DFT results

Q: What does vdW-DF2 give for the (100) CuGaPt$_{4}$ surface in C2/m, No. 12 (film thickness 5.5 Å) (remark: doubtful: it includes the strain energy of another functional's geometry)?
A: The surface energy is 1.17 J/m2.

Task: estimate the PET-OMat-S (machine-learned potential) result for a substitutional aluminum impurity at the cobalt site in CoRhTa$_{4}$ in P4/mcc, No. 124 (1 out of 4).
Answer: substitution energy 0.77 eV

Task: estimate the r²SCAN result for the (110) Ag$_{4}$Cu surface in P4/mmm, No. 123 (film thickness 4.0 Å).
Answer: mean distance to the nearest neighbour 2.667 Å, distance between the film's outermost nuclei 3.357 Å and shortest distance between two atoms 2.491 Å

Q: What does r²SCAN give for a substitutional rubidium impurity at the barium site in hexagonal perovskite barium nickelate (1 out of 6)?
A: The lattice constant a is 5.673 Å, the lattice constant c is 4.785 Å, the mean distance from the doped site to its 12 nearest neighbours is 2.972 Å and the change in volume per atom is 0.953 %.